{"formula": "gaseous AlMe2(OCH2CF3)", "case": "name: dimethyl(2,2,2-trifluoroethoxo)aluminium", "xc": "binary-encounter-Bethe (BEB) theory on G0W0 levels//ωB97X-D3(BJ)", "remark": "not checked against measurements", "Maxwell-averaged electron ionisation rate coefficient ⟨σv⟩ at Te = 2 eV [m³/s]": 2.3e-16, "Maxwell-averaged electron ionisation rate coefficient ⟨σv⟩ at Te = 3 eV [m³/s]": 2.3e-15, "Maxwell-averaged electron ionisation rate coefficient ⟨σv⟩ at Te = 5 eV [m³/s]": 1.8e-14, "Maxwell-averaged electron ionisation rate coefficient ⟨σv⟩ at Te = 10 eV [m³/s]": 1.1e-13}
{"formula": "gaseous Mg(NH2)(OiPr)", "case": "name: amido(isopropoxo)magnesium", "xc": "binary-encounter-Bethe (BEB) theory on G0W0 levels//ωB97X-D3(BJ)", "remark": "not checked against measurements", "Maxwell-averaged electron ionisation rate coefficient ⟨σv⟩ at Te = 2 eV [m³/s]": 5.3e-16, "Maxwell-averaged electron ionisation rate coefficient ⟨σv⟩ at Te = 3 eV [m³/s]": 3.9e-15, "Maxwell-averaged electron ionisation rate coefficient ⟨σv⟩ at Te = 5 eV [m³/s]": 2.4e-14, "Maxwell-averaged electron ionisation rate coefficient ⟨σv⟩ at Te = 10 eV [m³/s]": 1.2e-13}
{"formula": "gaseous GaMe2(OiPr)", "case": "name: isopropoxodimethylgallium", "xc": "binary-encounter-Bethe (BEB) theory on G0W0 levels//ωB97X-D3(BJ)", "remark": "not checked against measurements", "Maxwell-averaged electron ionisation rate coefficient ⟨σv⟩ at Te = 2 eV [m³/s]": 3.9e-16, "Maxwell-averaged electron ionisation rate coefficient ⟨σv⟩ at Te = 3 eV [m³/s]": 3.5e-15, "Maxwell-averaged electron ionisation rate coefficient ⟨σv⟩ at Te = 5 eV [m³/s]": 2.5e-14, "Maxwell-averaged electron ionisation rate coefficient ⟨σv⟩ at Te = 10 eV [m³/s]": 1.3e-13}
{"formula": "gaseous InH3(NHMe2)", "case": "name: (dimethylamine)trihydridoindium", "xc": "binary-encounter-Bethe (BEB) theory on G0W0 levels//ωB97X-D3(BJ)", "remark": "not checked against measurements", "Maxwell-averaged electron ionisation rate coefficient ⟨σv⟩ at Te = 2 eV [m³/s]": 4.6e-16, "Maxwell-averaged electron ionisation rate coefficient ⟨σv⟩ at Te = 3 eV [m³/s]": 3.5e-15, "Maxwell-averaged electron ionisation rate coefficient ⟨σv⟩ at Te = 5 eV [m³/s]": 2.1e-14, "Maxwell-averaged electron ionisation rate coefficient ⟨σv⟩ at Te = 10 eV [m³/s]": 1e-13}